DFT results

| compound | space group | theory | plasma frequency [eV] | rms Fermi velocity [×10⁵ m/s] | resistivity times mean free path [×10⁻¹⁶ Ω m²] | lowest plasma frequency [eV] | highest plasma frequency [eV] | resistivity times mean free path along best axis [×10⁻¹⁶ Ω m²] |
|---|---|---|---|---|---|---|---|---|
| CuAgAu4 | No. 65 | DFT-r2SCAN | 8.09 | 12.6 | 9.66 | 7.87 | 8.48 | 8.94 |
| AgNb2S4 | No. 156 | r2SCAN+rVV10 | 2.38 | 3.26 | 29.0 | 0.43 | 2.90 | 19.6 |
| Ba3Sn2Ge4 | C2/m | DFT-r2SCAN | 1.11 | 4.72 | 207 | 0.67 | 1.46 | 131 |
| La2Rh6GeB | No. 59 | DFT-r2SCAN | 2.34 | 2.51 | 26.2 | 2.25 | 2.41 | 23.0 |